Task: estimate the r²SCAN result for 4H-SiC:Pb (P63mc, [Pb] = 1.3×10²¹ cm⁻³, 2.78% of C sites) (periodic array of neutral dopants, site beside 4 Si (hexagonal), at the undoped r2SCAN lattice, site symmetry 3m, no spin-orbit coupling) (remark: not checked against measurements; another form is close in energy, and other methods may prefer it).
Answer: computed mean position of the second-lowest impurity band in the band gap with respect to the valence band top 1.05 eV, computed E − E_V at the bottom of the second-lowest in-gap impurity band 0.83 eV, computed top of the second-lowest impurity band in the band gap, measured from the valence band maximum 1.76 eV, fraction of states filled in the second-lowest impurity band in the band gap 100 %, Pb weight of the second-lowest in-gap impurity band 31 % and Pb-neighbor share of the second-lowest in-gap impurity band 21 %